r2SCAN + transition-state theory gives an O vacancy holding one H in amorphous In-La oxide (In:La = 5:1) (mean over sites) (remark: a learned potential made the glass; not checked against measurements; in r2SCAN it would probably ionise first at some sites) a log10 of the hop rate (s⁻¹) for the lowest-barrier jump of metal-bound H to form a hydroxyl, charge state +1, 100 °C of -2.5, a log10 of the hop rate (s⁻¹) for the lowest-barrier jump of metal-bound H to form a hydroxyl, charge state +1, 250 °C of 1.9 and a log10 of the hop rate (s⁻¹) for the lowest-barrier jump of metal-bound H to form a hydroxyl, charge state +1, 400 °C of 4.4. DD-PBE0 on HSE06 geometries gives Mn incorporated on the Al sublattice in wurtzite aluminum nitride (charge -1, spin 5/2, about C3v symmetry, nucleus: Mn with 4 N at 2.06 to 2.08 Å, part of the defect and with the most spin) (remark: transition-metal guests' couplings missed their lab check; the orbital term is left out, and may be large) an A_iso(⁵⁵Mn) of -108 MHz and a dipolar part T of the ⁵⁵Mn hyperfine interaction (A∥ = a_iso + 2T) of 0.14 MHz. TASK on r2SCAN+rVV10 geometries predicts that 2H-phase WSe2 (P63/mmc) with 1% Sb-for-Se substitution (dopant concentration 3.2×10²⁰ cm⁻³) (layered crystal in bulk form, neutral dopant superlattice, r2SCAN+rVV10 cell parameters of the undoped host, SOC excluded) (remark: not checked against measurements) has a number of free holes per dopant atom of 1. PBEsol on r2SCAN geometries gives a Sb interstitial in tantalum carbide in No. 225 (remark: not checked against measurements; it pushes an atom of C off its site) a heat of solution of Sb from bulk antimony of 12.98 eV. hybrid DFT (HSE06) gives interstitial H near the interface of Al2O3 on cation-terminated In0.5Ga0.5As(001) (0.4 Å into the amorphous Al2O3 from interface 1, the upper cation-terminated (001) face of In0.5Ga0.5As against Al2O3, bonded to 1 O at charge +1, bonded to 1 In at charge -1) (remark: one site in one model; one charge is only metastable; the H stays a proton, with its electrons on the stack's own atoms; a charge may be bound only by the small cell; this method missed its lab check; includes rebonding) a defect transition level above the valence band of In0.5Ga0.5As for charge 0 → +1, without lattice relaxation after the transition of 1.06 eV, a Franck-Condon shift in the final state of the 0 → +1 charge transition of 0.44 eV and a ΔQ (+1/0) of 12.8 amu^½ Å. r2SCAN on HSE06 geometries predicts that interstitial Ta in α-Al2O3 in R-3c (charge +1, spin 1, about S6 symmetry, nucleus: O with 4 Al at 1.84 to 1.98 Å, 4.29 Å from the atom with the most spin, mean of 6 alike) (remark: in a test radical the isotropic part was over 25% off the all-electron value) has an a_iso(¹⁷O) of -0.90 MHz and a ¹⁷O anisotropic HFCC A_aniso (A∥ = A_iso + 2A_aniso) of -0.23 MHz. HISS gives N on C's site next to a vacancy of C in C in Fd-3m (net spin 1 μB at charge 0 and 2 μB at charge -1) (remark: may be a broken-symmetry spin state; such values missed their lab check) a vertical transition energy for radiative electron capture, initial charge state 0 of 2.80 eV, a vertical photoionisation energy for electron release from charge state -1 of 3.05 eV, a vertical optical emission energy, defect to valence band, charge -1 before capture of 2.97 eV and a vertical hole photoionization energy of the defect in charge state 0 of 3.22 eV. ωB97X-D3(BJ) gives the Zr(N(CH3)2)3(SiH3) + HN(CH3)2 product channel of the gas-phase Zr(N(CH3)2)4 + SiH4 reaction an entropy of reaction at 298 K and 1 bar of 22.6 J/(mol K) and a ZPE correction to ΔH_rxn of 13.9 kJ/mol. hybrid DFT (HSE06) predicts that Rh incorporated on the Ge sublattice in α-germanium selenide (remark: this charge state isn't settled) has a Rh–Se nearest-neighbour bond length for charge +1 of 2.48 angstrom, a rhodium displacement from the lattice site in the +1 charge state of 0.99 angstrom, a Rh–Se nearest-neighbour bond length for charge 0 of 2.49 angstrom and a rhodium displacement from the lattice site in the 0 charge state of 0.98 angstrom. r2SCAN on r2SCAN+rVV10 geometries gives a free-standing (111) slab of polar orthorhombic (Pca21) HfO2 with 10 cation layers (polarized along c, with OH⁻ and H⁺ bound to the positive and negative surfaces respectively, each at a coverage of 1 per 45 Å²) (remark: not checked against measurements) a specific surface energy (mean of both faces, relative to the crystal and free H2O at 0 K) of 1.06 J m-2, a formation energy relative to monoclinic P21/c bulk and gas-phase H2O at 0 K of 210.4 meV per cation, a ΔE_bulk of the parent phase relative to the m-phase (P21/c) of 61.7 meV per cation and a reaction energy relative to the bare film per pair of charges added to the surfaces, with uptake of H2O (negative if favorable) of -3.483 eV. DFT (r2SCAN) gives CoSi in P213 (B20 structure, in tension along [111], other stresses relaxed) a lateral strain in the [2-1-1] direction at 15% elongation of -3.5 %, a lateral strain in the [2-1-1] direction at 17.5% elongation of -4.0 %, a lateral strain in the [2-1-1] direction at 20% elongation of -4.5 %, a lateral strain in the [2-1-1] direction at 22.5% elongation of -5.0 %, a lateral strain in the [2-1-1] direction at 25% elongation of -5.5 % and a lateral strain in the [2-1-1] direction at 27.5% elongation of -6.0 %. ωB97M-V/SMD//B3LYP-D4 with no outer waters predicts that the aqueous conversion of [SiO2(C6H5O3)(OH)]²⁻ (tetrahedral, singlet, ligand bound by 1 phenolic O) to [Si(C6H5O3)(OH)5]²⁻ (octahedral, singlet, ligand bound by 1 phenolic O) (balanced by liquid water; ligand, in any protonation state: maltolate) (remark: not checked against measurements) has a standard free energy change ΔG° at 25 °C of 23.4 kJ/mol. hybrid DFT (HSE06) predicts that the complex formed by Nb incorporated on the Sn sublattice and Zn incorporated on the Sn sublattice in rutile tin dioxide (most stable geometry for each charge state) (remark: the supercell may bias an open shell's anisotropy; not checked against measurements) has a slope of the defect formation energy versus biaxial strain in the (001) plane (tensile positive) for charge state 0 of -39 meV/% and a formation energy change per unit tensile strain under [100] uniaxial stress, defect charge 0 of -8 meV/%. r2SCAN molecular dynamics gives one impact of a neutral 25 eV He atom on amorphous Si3N4 with NH2 and NH (rearranged configuration) (incidence ⊥ surface, N 1.12 Å off the incident axis at depth 4.2 Å, Si 0.41 Å off it at depth 5.2 Å, slab T = 0 K, depth from the top host atom (+ below, − above)) (remark: the pseudopotentials make the closest collision's repulsion too low; one trajectory, not a mean; a learned potential made the glass) a kinetic energy of the target slab 0.4 fs into the simulation of 0.00 eV, a kinetic energy of the target slab 2.2 fs into the simulation of 0.00 eV, a kinetic energy of the target slab 4.1 fs into the simulation of 0.00 eV, a kinetic energy of the target slab 6 fs into the simulation of 0.00 eV, a kinetic energy of the target slab 7.9 fs into the simulation of 0.00 eV and a kinetic energy of the target slab 9.8 fs into the simulation of 0.00 eV. DD-r2SCAN predicts that the complex formed by N incorporated on the O sublattice and a H interstitial in rhombohedral lanthanum aluminate (most stable geometry for each charge state) (remark: rough, as the host's stress is far from linear; not checked against measurements) has an algebraically smallest eigenvalue of Pij, the elastic dipole tensor, in the 0 charge state (positive if the crystal expands) of 2.9 eV, an intermediate eigenvalue of the elastic dipole tensor in charge state 0 (positive for lattice expansion) of 6.0 eV and a largest eigenvalue of the defect force-dipole tensor at charge 0 (positive when the defect expands the lattice) of 11.5 eV. HSE06 ΔSCF on r2SCAN+rVV10 geometries gives a C atom (in C11H19O2Ti; bonded to 3 H and C; 2.1 Å above the adsorbate-free surface's top heavy atom; one of 2 alike) of the adsorbed product of the step O-Ti(C5Me5)(OMe)2* + H2O → O-Ti(C5Me5)(OH)(OMe)* + MeOH (earlier: Ti(C5Me5)(OMe)3 binds at O-H and loses OMe as MeOH) on hydroxylated anatase TiO2(001) slab with 4.7 terminally bound OH per nm² of surface (θ = 0.78 nm⁻²) (remark: not checked against measurements; the real surface's full reconstruction is left out; the product may have lower forms) a core-level C 1s binding-energy shift (relative to C bonded to 3 H and C in gaseous Ti(C5Me5)(OMe)3) of 0.23 eV. LAK on r2SCAN geometries predicts that an O atom (bonded to 1 Ga and 2 Zn; 2.81 Å from the defect) at an O vacancy holding one H (charge -1; as H on metal; the missing O was bonded to 2 Ga and 1 Zn; nearest metals Ga at 1.9 Å, Zn at 2.1 Å, Ga at 2.6 Å, Zn at 3.0 Å and Zn at 3.1 Å) in amorphous ternary oxide containing gallium and zinc in a mole ratio of 1 to 1 (remark: such values missed their lab check; a learned potential made the glass; metals trap two of the electrons) has an oxygen-17 quadrupolar coupling C_Q of 3.80 MHz. DFT (r2SCAN) gives Mg-Si co-doped wurtzite Al0.75Sc0.25N with 4.17% Mg and 4.17% Si on the cation sites (zero external stress, single Al32Sc12Si2Mg2N48 SQS cell, lowest-lying free (unconstrained) switching path found, 48-f.u. cell) (remark: not checked against measurements) an energy barrier to polarisation reversal, ΔEb of 75.2 meV per formula unit. DFT (r2SCAN) predicts that zirconium carbide in No. 225 (stretched along [110], otherwise unconstrained) (remark: past the first instability in r2SCAN) has a strain energy at 30% tensile strain of 866.0 meV atom⁻¹, a strain energy at 32.5% tensile strain of 967.2 meV atom⁻¹, a strain energy at 35% tensile strain of 1066.7 meV atom⁻¹ and a strain energy at 37.5% tensile strain of 1163.2 meV atom⁻¹. DFT (r2SCAN) predicts that an O atom (bonded to 1 In, 2 Ga and 1 Zn; 2.69 Å from the defect) at an O vacancy holding two H (charge 0; as two H on metals; the missing O was bonded to 3 Ga and 1 Zn; nearest metals Ga at 1.7 Å, Ga at 2.0 Å, Ga at 2.4 Å, Zn at 2.7 Å and Ga at 3.5 Å) in amorphous indium gallium zinc oxide with an atomic ratio of In:Ga:Zn = 1:4:1 (remark: such values missed their lab check; a learned potential made the glass; the sign means little, as η is near 1) has an oxygen-17 quadrupolar coupling C_Q of 2.48 MHz and a quadrupolar asymmetry of 0.90. ωB97M-V/SMD//B3LYP-D4 with 12 explicit outer waters predicts that the loss of H⁺ from [Sr(NH2OH)(H2O)7]²⁺ to form [Sr(NH2OH)(OH)(H2O)6]⁺ in aqueous solution (ligand, in any protonation state: hydroxylamine) (remark: this method missed its lab check; the method's mean absolute error on like measurements is 1.6 log units) has a dissociation constant (pKa, 25 °C) of 14.0 and a standard molar Gibbs energy of reaction at 25 °C of 79.9 kJ/mol. RPBE on r2SCAN geometries gives interstitial Be diffusion in palladium silicide in No. 189 (remark: not checked against measurements) a migration barrier in all three dimensions of 1.54 eV and a highest saddle-point energy along the Be diffusion path relative to bulk Be of 1.38 eV. optB86b-vdW on r2SCAN geometries predicts that Au diffusion via vacancies in molybdenum mononitride in No. 62 (replacing molybdenum, paired with a molybdenum vacancy, with b < c < a) (remark: not checked against measurements; the perfect host can distort, which makes this less sure; a structure wasn't relaxed in its final electronic state) has an Eb(solute–vacancy), with Eb > 0 for attraction of 1.07 eV. optB86b-vdW on r2SCAN geometries gives K incorporated on the Al sublattice in Mo3Al in No. 223 (element-rich limits at μi = μi(pure element) or where a vacancy formation energy reaches zero, other compounds neglected) (remark: not checked against measurements) a solution energy of K under Mo-rich conditions, relative to bulk K of 7.11 eV and a solution energy of K under Al-rich conditions, relative to bulk K of 8.02 eV.